r2SCAN run on GaV4C2 in Cmcm finished: bulk modulus B0 = 217 GPa
r2SCAN run on GaZnDy in P63/mmc finished: bulk modulus B0 = 82 GPa
r2SCAN run on Sn2In2Rh3 in C2/m finished: bulk modulus B0 = 99 GPa
r2SCAN run on YTi2Ga4 in I4/mmm finished: bulk modulus B0 = 102 GPa
r2SCAN run on Sn5S6 in P-1 finished: bulk modulus B0 = 18 GPa
r2SCAN run on TeSe3O9 in Cc finished: bulk modulus B0 = 22 GPa
r2SCAN+U run on Ti3O5 in C2/m finished: bulk modulus B0 = 138 GPa
r2SCAN run on Ni2Y3Si2 in Pbcm finished: bulk modulus B0 = 101 GPa